Calculated properties

- a-InGaZnO₄ cooled at a rate of 270 × 10¹² K/s, O atom (bonded to 4 Zn; 2.75 Å from the defect) at an O vacancy holding one H (charge +1; as H on metal; the missing O was bonded to 1 In, 1 Ga and 2 Zn; nearest metals Ga at 1.9 Å, Zn at 2.0 Å, In at 2.1 Å, Zn at 2.6 Å and Ga at 3.5 Å): HSE06 on r²SCAN geometries (remark: such values missed their lab check; a learned potential made the glass) ¹⁷O quadrupole coupling constant (C_Q) -2.73 MHz